Calculated properties

| compound | symmetry | system | method | result | lab value |
|---|---|---|---|---|---|
| MgMnPt₂ | Pmmm, orthorhombic | +1.5% uniaxial strain along [110] | r²SCAN | longest Mg bond length in the first coordination shell 2.981 Å; average Poisson strain -0.506 % | - |
| AlNbO₄ | P2/c, monoclinic | - | PBEsol | static dielectric constant ε0 22.6 | AlNbO4 (C2/m): static permittivity 12 (ceramic, microwave frequency) |